* reaction CH3CH2OH* → CH2CH2OH* + H* on Ru(0001) precovered with 1.3 DMPD per nm², 1.59 nm² cell, dmpd: 2,4-dimethylpentadienyl: RPBE//rev-vdW-DF2 (remark: the clean surface's cell may differ in width) coverage-induced shift of the transition-state energy from its clean-surface value, both relative to the gas phase 0.27 eV
* reaction Rh(EtCp)(chd)* + H* → Rh(chd)* + EtCpH* on Rh(211) precovered with 11.2 H per nm², 1.78 nm² cell, EtCpH: 1-ethylcyclopentadiene, chd: 1,3-cyclohexadiene: optB88-vdW//rev-vdW-DF2 (remark: the same calculation in rev-vdW-DF2 missed its lab check on clean surfaces' barriers; the clean surface's value is doubtful; an earlier saddle may be higher; it binds differently on the clean surface; the clean surface's cell may differ in width) coverage-induced shift of the transition-state energy from its clean-surface value, both relative to the gas phase -1.14 eV